DFT results

rev-vdW-DF2 predicts that CH3 adsorbed on Mo(321) with an F precoverage of 10.8 nm⁻² (slab area 1.11 × 10⁻¹⁴ cm² per cell) has a shortest interfacial C–Mo bond, adsorbate C to surface Mo of 2.32 Å and a length of the longest C-H bond within the adsorbed species of 1.11 Å.